| compound | symmetry | case | functional | formation energy [eV/atom] | experimental value |
|---|---|---|---|---|---|
| tetragonal CrFe3Li4O8 | P-4m2 | - | r2SCAN+U | -2.05 | - |
| monoclinic Cl4Nb | C2/m | - | r2SCAN+rVV10 | -1.62 | formation enthalpy = -694.5 kJ/mol (298 K) |
| triclinic AuHf15O48Sr16 | P-1 | - | DFT (r2SCAN) | -3.50 | - |
| Mg10ZnO10(OH)F | R-3m | - | r2SCAN+rVV10 | -2.85 | - |
| trigonal As2Ga3InO14Sr3 | P321 | - | DFT (PBEsol) | -2.08 | - |
| monoclinic BaCa2Pb4S7 | C2/m | - | r2SCAN+rVV10 | -1.42 | - |
| Hg2ScIn3Sn2S12 | C2/m | - | r2SCAN+rVV10 | -0.76 | - |
| TbRu2P2 | I4/mmm | - | DFT (r2SCAN) | -1.15 | - |
| tetragonal BiLiNi30O32 | P4/mmm | - | r2SCAN+U | -1.22 | - |
| V2W3O14 | R-3m | - | r2SCAN+D4 | -2.34 | - |
| beta-Ga2O3 | C2/m | spin polarization neglected | DFT (r2SCAN) | -2.09 | Ga2O3 (C2/m): formation enthalpy = -1089 kJ/mol (298.15 K) |
| rhombohedral C16Ga5SnTa22Tl | R3m | - | DFT (r2SCAN) | -0.60 | - |
| cubic Hf3NW3 | Fd-3m | - | DFT (r2SCAN) | -0.61 | - |
| orthorhombic Au2Ba2Ir | Cmcm | - | DFT (r2SCAN) | -0.44 | - |
| monoclinic O47Si24 | P2 | - | r2SCAN+rVV10 | -2.98 | - |
| monoclinic CaO8P2Th | P2_1 | - | DFT (r2SCAN) | -3.20 | - |